DFT results

YInCu₂O₄ (P2/m) / SCAN+rVV10 (remark: doubtful: it includes the strain energy of another functional's geometry) / ΔE_mix vs. R-3m YCuO₂ and R-3m InCuO₂: 27.84 meV per atom